First-principles data

TlSb (space group C2/m); r²SCAN+rVV10; interband ε2 at 0.5 eV: 5.3; interband ε2 at 0.75 eV: 12; interband ε2 at 1 eV: 16; interband ε2 at 1.25 eV: 21; interband ε2 at 1.5 eV: 23; interband ε2 at 2 eV: 31
SrPuO4 (space group C2/m); r²SCAN+U; unsigned on-site spin magnetic moment (Pu, w/ SOC): 1.91 Bohr magnetons; spin contribution to the total magnetic moment with SOC: 1.94 μB per formula unit
Ga4TiO8 (space group C2/m); r²SCAN+SOC; r2SCAN Eg w/ SOC: 2.99 eV
TlAuBr2 (space group C2/m); r²SCAN+rVV10; dNN(Au–Br): 2.42 angstrom; dNN(Tl–Br): 3.36 angstrom
Ag2MgGaS4 (space group I-4); r²SCAN; Ga NQCC (absolute value): 1.14 MHz; highest Ga NQR frequency: 0.570 MHz; zz component of the S electric-field-gradient tensor in its principal axis system: -6.11 ×10²¹ V/m²; η of the EFG at S: 0.92; S NQCC (absolute value): 10.3 MHz; highest S NQR frequency: 5.81 MHz
CsVP2O7 (space group P21/c); r²SCAN+U; occupation n_5p per Cs atom: 6.0; occupied Cs 5p band center relative to the valence band maximum: -7.32 eV; occupation n_3d per V atom: 3.0; occupied V 3d band center relative to the valence band maximum: -2.27 eV; occupation n_3p per P atom: 1.1; occupied P 3p band center relative to the valence band maximum: -6.84 eV
Ta2Ga2Al (space group C2/c); r²SCAN; CIELAB lightness L*: 76; a* coordinate in CIELAB color space: -1; yellowness (b*): 4; chroma C*: 4
HfTiRh2 (space group Fm-3m); r²SCAN; mean Bader charge on hafnium atoms: 1.63 e; mean Bader charge on titanium atoms: 1.43 e; mean Bader charge on rhodium atoms: -1.53 e
PmPuO4 (space group R-3m); r²SCAN; M_tot (excl. 4f): 3 μB per formula unit; magnetization excluding 4f moments: 0.44 T
BaSn4Bi (space group Immm); r²SCAN; zz component of the Ba electric-field-gradient tensor in its principal axis system: -3.04 ×10²¹ V/m²; η of the EFG at Ba: 0.81; Ba NQCC (absolute value): 17.3 MHz; highest Ba NQR frequency: 9.57 MHz; zz component of the Sn electric-field-gradient tensor in its principal axis system: -13.2 ×10²¹ V/m²; η of the EFG at Sn: 0.57
CsAuSnS3 (space group C2/m); r²SCAN+rVV10; E_form: -0.74 eV atom⁻¹
CeSi3N5 (space group P212121); r²SCAN; volume per atom: 11.7 Å³ per atom
Cu2MnS3 (space group Cmc21); r²SCAN; dNN(Cu–S): 2.26 angstrom; dNN(Mn–S): 2.28 angstrom
Y4AuTe2S (space group P2/m); r²SCAN+rVV10; occupation n_5p per Te atom: 4.6; occupied Te 5p band centre relative to EF: -4.00 eV; occupation n_3p per S atom: 4.7; occupied S 3p band centre relative to EF: -5.09 eV
CaVP2O7 (space group P21/c); r²SCAN+U; mean Bader basin volume V_Bader of Ca: 12.1 Å3; mean Bader basin volume V_Bader of V: 10.8 Å3; mean Bader basin volume V_Bader of P: 2.8 Å3; mean Bader basin volume V_Bader of O: 14.7 Å3
In3HfBr7 (space group Cm); r²SCAN+rVV10; mean Bader charge on indium atoms: 0.75 e; mean Bader charge on hafnium atoms: 2.30 e; mean Bader charge on bromine atoms: -0.65 e
K2PtF6 (space group P-3m1); r²SCAN+SOC; spin-orbit-induced spin splitting in the valence band: 0.00 meV; valence-band spin-splitting constant: 0.00 eV Å; conduction band spin-splitting energy: 0.00 meV; conduction-band spin-splitting coefficient α: 0.00 eV Å
Sc4PdZn2Ga (space group R-3m); r²SCAN; interband ε2 at 3 eV: 13; interband ε2 at 5 eV: 9.8
SrZnIn (space group Pnma); r²SCAN; unscreened plasma frequency: 3.46 eV; rms electron group velocity at EF: 4.63 ×10⁵ m/s; figure of merit ρ0λ: 21.1 ×10⁻¹⁶ Ω m²; lowest Drude plasma frequency: 2.81 eV; highest plasma frequency ωp in any direction: 4.05 eV; ρλ along the most favorable axis: 15.7 ×10⁻¹⁶ Ω m²
V2Mo4Ga3C3 (space group C2/c); r²SCAN; E_form: -0.28 eV atom⁻¹
Sr2Ni9Ge (space group Cmmm); r²SCAN; ρλ figure of merit along the worst transport axis: 18.7 ×10⁻¹⁶ Ω m²; degree of spin polarization of the current: 14 %
Ti3AgN (space group Pm-3m); r²SCAN; mean Bader charge on titanium atoms: 1.35 e; mean Bader charge on silver atoms: -1.97 e; mean Bader charge on nitrogen atoms: -2.07 e
MgTiCo4 (space group F-43m); r²SCAN+SOC; spin magnetisation: 0.79 T
Mg(HSO4)2 (space group P21/c); r²SCAN; energy offset between the first and second valence bands: 0.00 eV